| Compound | Symmetry | Case | Functional | Strain energy [meV/atom] | Average in-plane stress (tensile positive) [GPa] |
|---|---|---|---|---|---|
| Co5Pt2Cu | P3m1 | +0.5% biaxial strain in the (0001) plane | EAM (force field) | 0.527 | 1.415 |